{"compound": "Ni3Sn", "space_group": "Pm-3m", "system": "on the lattice of Ni3Ga", "method": "r²SCAN", "lowest optical phonon at the zone centre (negative if imaginary) [cm⁻¹]": 189.8}
{"compound": "ScZrV2Sb2", "space_group": "I4mm", "method": "HSE", "lowest optical phonon at the zone centre (negative if imaginary) [cm⁻¹]": 101.1}